Calculated properties

* AlN, Al(N) center, charge +3, spin 1/2, about C1 symmetry, nucleus: N with 4 Al at 1.87 to 1.92 Å, 2.8 Å from the atom with the most spin: PBEsol on HSE06 geometries (remark: this charge is never the stable one) isotropic ¹⁴N hyperfine coupling a 19.2 MHz, axial ¹⁴N hyperfine coupling b (A∥ = a + 2b) 2.65 MHz, quadrupole coupling eQVzz/h of ¹⁴N 0.39 MHz, net spin on the atom (in its Voronoi cell) 0.057 electrons
* Si2N2O in Cmc21, N on O's site next to interstitial H, charge -1, spin 1/2, about Cs symmetry, nucleus: N with 1 H at 1.03 Å and 2 Si at 1.70 Å, part of the defect, 1.7 Å from the atom with the most spin: HSE (remark: this charge is never the stable one) isotropic ¹⁴N hyperfine coupling a 108 MHz, axial ¹⁴N hyperfine coupling b (A∥ = a + 2b) -0.43 MHz, quadrupole coupling eQVzz/h of ¹⁴N 2.72 MHz, field-gradient asymmetry η 0.61, net spin on the atom (in its Voronoi cell) 0.072 electrons, net s spin on the atom (in its PAW sphere) 0.032 electrons
* β-Si3N4 in P63/m, vacancy of Si, charge -1, spin 1/2, about C1 symmetry, nucleus: N with 2 Si at 1.69 Å, with the most spin: r2SCAN on HSE06 geometries (remark: in a test radical the isotropic part was over 25% off the all-electron value) isotropic ¹⁴N hyperfine coupling a 52.9 MHz, axial ¹⁴N hyperfine coupling b (A∥ = a + 2b) 35.3 MHz
* GaN, (V(Ga)–H(i)) defect complex, charge 0, spin 1, about Cs symmetry, nucleus: N with 3 Ga at 1.88 to 1.89 Å, 3.41 Å from the atom with the most spin: PBEsol on HSE06 geometries isotropic ¹⁴N hyperfine coupling a 11.0 MHz, axial ¹⁴N hyperfine coupling b (A∥ = a + 2b) 5.71 MHz, quadrupole coupling eQVzz/h of ¹⁴N -0.32 MHz, net spin on the atom (in its Voronoi cell) 0.260 electrons